Calculated properties

gaseous TaHF⁺, triplet, cation of: fluorohydridotantalum | ωB97X-D3(BJ) | Ta-H distance 1.730 Å | Ta-F distance 1.786 Å | F-Ta-H angle 107 degrees
gaseous TaH, name: tantalum monohydride | ωB97X-D3(BJ) (remark: a ground state's spin is unsure) | Ta-H distance 1.749 Å
the gas-phase ligand exchange TaBr5 + Si2H6 → TaHBr4 + SiH3SiH2Br | ωB97X-D3(BJ) | Ta-H distance (new bond in the first product) 1.72 Å | Ta-H Mayer bond order (new bond in the first product) 0.95 | Hirshfeld charge on the Ta in the first product 0.47 e | Si-Br distance (new bond in the second product) 2.23 Å | Si-Br Mayer bond order (new bond in the second product) 1.11 | Hirshfeld charge on the Si at the reaction site in the second product 0.22 e
gaseous TaHCl, name: chlorohydridotantalum | ωB97X-D3(BJ) (remark: a ground state's spin is unsure) | Ta-H distance 1.811 Å | Ta-Cl distance 2.289 Å | Cl-Ta-H angle 134 degrees
gaseous TaHCl4 | PBE0-D3(BJ) | Ta-H distance (centre to ligand) 1.722 Å | shortest Ta-Cl distance (centre to ligand) 2.260 Å | longest Ta-Cl distance (centre to ligand) 2.290 Å | intrinsic atomic orbital charge on the central Ta 1.21 e | Bader charge on the central Ta 2.47 e
gaseous TaH2, name: tantalum dihydride | ωB97X-D3(BJ) (remark: a ground state's spin is unsure) | Ta-H distance (center to ligand) 1.801 Å | H-Ta-H angle 122 degrees
gaseous TaHF, name: fluorohydridotantalum | ωB97X-D3(BJ) (remark: a ground state's spin is unsure) | Ta-H distance 1.817 Å | Ta-F distance 1.871 Å | F-Ta-H angle 133 degrees
the gas-phase ligand exchange TaCl5 + AlH(CH3)2 → TaHCl4 + Al(CH3)2Cl | ωB97X-D3(BJ) | Ta-H distance (new bond in the first product) 1.73 Å | Ta-H Mayer bond order (new bond in the first product) 0.96 | Hirshfeld charge on the Ta in the first product 0.58 e | Al-Cl distance (new bond in the second product) 2.11 Å | Al-Cl Mayer bond order (new bond in the second product) 1.14 | Hirshfeld charge on the Al in the second product 0.58 e
vapor-phase ligand metathesis of Ta(CH₃)₃Cl₂ with BH₃ giving TaH(CH₃)₃Cl and BH₂Cl | ωB97X-D3(BJ) | Ta-H distance (new bond in the first product) 1.75 Å | Ta-H Mayer bond order (new bond in the first product) 0.96 | Hirshfeld charge on the Ta in the first product 0.65 e
product complex of the gas-phase abstraction TaH3Cp2 + OH → TaH2Cp2 + H2O, doublet state | ωB97X-D3(BJ) | Ta-H distance (bond that the reaction breaks) 2.85 Å | Ta-H Mayer bond order (bond that the reaction breaks) 0.04 | O-H distance (bond that the reaction forms) 0.98 Å | O-H Mayer bond order (bond that the reaction forms) 0.97
gaseous TaHCl4⁻, doublet, anion of: tetrachlorohydridotantalum | ωB97X-D3(BJ) | Ta-H distance 1.752 Å | shortest Ta-Cl distance (center to ligand) 2.338 Å | longest Ta-Cl distance (center to ligand) 2.412 Å | smallest Cl-Ta-Cl angle 90 degrees | largest Cl-Ta-Cl angle 177 degrees | smallest Cl-Ta-H angle 89 degrees
gaseous TaH2⁻, triplet, anion of: tantalum dihydride | ωB97X-D3(BJ) (remark: a ground state's spin is unsure) | Ta-H distance (center to ligand) 1.843 Å | H-Ta-H angle 131 degrees
the gas-phase ligand exchange TaCl5 + BH3 → TaHCl4 + BH2Cl | ωB97X-D3(BJ) | Ta-H distance (new bond in the first product) 1.73 Å | Ta-H Mayer bond order (new bond in the first product) 0.96 | Hirshfeld charge on the Ta in the first product 0.58 e
gaseous TaH2⁺, triplet, cation of: tantalum dihydride | ωB97X-D3(BJ) | Ta-H distance (center to ligand) 1.731 Å | H-Ta-H angle 108 degrees
gaseous TaH2Cl⁺, doublet, cation of: chlorodihydridotantalum | ωB97X-D3(BJ) | Ta-H distance (center to ligand) 1.733 Å | Ta-Cl distance 2.171 Å | smallest Cl-Ta-H angle 106 degrees | largest Cl-Ta-H angle 107 degrees | H-Ta-H angle 112 degrees
gaseous TaH4⁺, singlet, cation of: tantalum tetrahydride | ωB97X-D3(BJ) | Ta-H distance (center to ligand) 1.728 Å | smallest H-Ta-H angle 109 degrees | largest H-Ta-H angle 110 degrees
gaseous TaHF3⁺, singlet, cation of: trifluorohydridotantalum | ωB97X-D3(BJ) | Ta-H distance 1.733 Å | Ta-F distance (center to ligand) 1.801 Å | smallest F-Ta-F angle 113 degrees | largest F-Ta-F angle 114 degrees | F-Ta-H angle 105 degrees